Calculated properties

Calculations on a 4-atom Nb cluster on Si(111), with one CH3 on each top Si atom (lowest form found, unreacted with the surface) with DFT-PBEsol (remark: the same calculation in r2SCAN+rVV10 missed its lab check; rests on an intact structure that is metastable against reacting with the surface; the program warned about an electronic state) yield a binding energy per atom against free atoms (positive if bound) of 4.23 eV. Calculations on the surface reaction (CH3)2NNH2_ads → N(CH3)2_ads + NH2_ads on Mo(110) with a F precoverage of 10.7 × 10¹⁴ atoms/cm² (1.12 nm² cell) with harmonic transition-state theory on rev-vdW-DF2 (remark: this method missed its lab check on clean surfaces' barriers; the layer has a lower arrangement that the search missed; the layer rearranges into a higher form than its reference, and a lower one may exist; any barrier to entering the layer is left out; may be too fast, as any rise to the separated fragments isn't counted) yield a log10 of the reaction probability per collision from the gas (300 °C, if the layer doesn't block it) of 0.0. With TASK on r2SCAN geometries, we obtain for MgZnO2 (Pmc21) with Cl on 6.25% of the O sites (2.6×10²¹ cm⁻³) (ordered alloy, periodic array of neutral dopants, site beside 2 Mg and 2 Zn, at the undoped r2SCAN lattice, site symmetry m, no spin-orbit coupling) (remark: not checked against measurements; another form is close in energy, and other methods may prefer it) a dopant scattering potential for electrons (rms matrix element times cell volume, between states 0.96 Å⁻¹ apart and 1.88 eV from the band edge) of 26 eV Å³. With rev-vdW-DF2, we obtain for Rh(hfac)(CO)2 adsorbed on Rh(111) precovered with 2.5 I per nm² (1.57 nm² cell, hfac: hexafluoroacetylacetonate) (remark: this method missed its lab check on clean surfaces) an adsorption energy (negative if bound) of -3.28 eV and a change in adsorption energy from the clean surface (positive if weaker) of 0.10 eV. With DFT-r2SCAN, we obtain for a Zn atom (bonded to 4 O; 3.75 Å from the defect) at interstitial H (charge +1; as a hydroxyl; nearest metals Ga at 2.4 Å, Ga at 2.6 Å, Ga at 2.8 Å, In at 3.1 Å and Zn at 3.1 Å) in a-In–Ga–Zn–O with cation ratio In:Ga:Zn = 2:1:1 (remark: not checked against measurements; a learned potential made the glass; without the cell's charged background, about 0.2 eV higher per unit of positive charge; with the core hole its sign may differ) an initial-state Zn 1s binding-energy shift (relative to its element's mean in the defect-free film) of -0.25 eV and an initial-state Zn 1s binding-energy shift (relative to the same atom without the defect) of -0.02 eV. With optB88-vdW on rev-vdW-DF2 geometries, we obtain for an ordered monolayer of the phosphonic acid C6H6F9O3P (R-PO(OH)2 → RPO3H* + ½ H2, R = 1H,1H,2H,2H-perfluorohexyl) on clean Pt(111) single-crystal surface (3.75 molecules per nm², 1 per cell) (remark: not checked against measurements; noisy by about 0.05 eV) a work function of the uncoated surface of 6.00 eV. Calculations on a polar o-phase (Pca21) Hf<sub>0.5</sub>Zr<sub>0.5</sub>O<sub>2</sub> (111) layer between two grounded Ir (111) contacts (6 cation planes thick, ordered alloy, fcc Ir strained to fit the film, abrupt single-domain model, polarization counted from cubic fluorite, with 1/2 F added for each outermost cation at its top interface, polarized toward the top interface) with PBEsol on r2SCAN+rVV10 geometries (remark: not checked against measurements) yield a shift of the top interface's electron barrier from the stoichiometric interface's of 0.17 eV. Calculations on a Zn atom (bonded to 4 O at 1.93 to 2.14 Å) in amorphous Ga-Zn oxide (Ga:Zn = 1:1) (defect-free, quenched sample 7) with LAK on r2SCAN geometries (remark: such values missed their lab check; a learned potential made the glass) yield a quadrupole coupling C_Q of ⁶⁷Zn of 28.6 MHz. With DFT-r2SCAN, we obtain for a Ga atom (bonded to 4 O; 3.90 Å from the defect) at an O vacancy holding one H (charge +1; as H on metal; the missing O was bonded to 1 In and 2 Ga; nearest metals Ga at 1.8 Å, Ga at 2.2 Å, In at 3.3 Å, In at 3.4 Å and Ga at 3.5 Å) in a-In–Ga–Zn–O with cation ratio In:Ga:Zn = 1:2:1 (remark: not checked against measurements; a learned potential made the glass; without the cell's charged background, about 0.2 eV higher per unit of positive charge; with the core hole its sign may differ) an initial-state Ga 1s binding-energy shift (relative to its element's mean in the defect-free film) of -0.12 eV and an initial-state Ga 1s binding-energy shift (relative to the same atom without the defect) of -0.28 eV. Calculations on an O atom (neighbours Zn at 1.91 Å (which has 3 O), In at 2.11 Å (6 O), Zn at 2.13 Å (4 O), Zn at 2.18 Å (4 O); 2.73 Å from the defect) at an O vacancy (charge +2; the missing O was bonded to 4 Zn; nearest metals Zn at 1.5 Å, Zn at 1.9 Å, Zn at 2.8 Å, Zn at 2.9 Å and Zn at 3.0 Å) in amorphous InZnO_x (In/Zn = 1/3) with r2SCAN with a full core hole (remark: such values missed their lab check; a learned potential made the glass; includes a lasting rearrangement of the glass) yield a shift of the onset of the O K-edge absorption (relative to the same atom without the defect) of 0.43 eV and a shift of the centroid of the O K-edge absorption (relative to the same atom without the defect) of -0.28 eV. Calculations on an O atom (bonded to 3 Ga at 1.83 to 1.87 Å) in amorphous InGaO_x (In/Ga = 1/2) (defect-free, quenched sample 7) with r2SCAN with semicore states (remark: such values missed their lab check; a learned potential made the glass) yield a quadrupole coupling C_Q of ¹⁷O of 5.51 MHz. Calculations on a Ge dangling bond (backed by three Ge) with B in place of the Ge near the interface of HfO2 on Ge(001) (0.6 Å into the Ge from interface 2, the lower (001) face of Ge against HfO2) with DFT-HSE06 (remark: one site in one model) yield a net spin moment (charge state -2) of 0.00 μB, a length of the B atom's shortest bond, to Ge (charge state -2) of 2.020 Å and an intrinsic atomic orbital (IAO) charge of the B atom (charge state -2) of -0.79 e.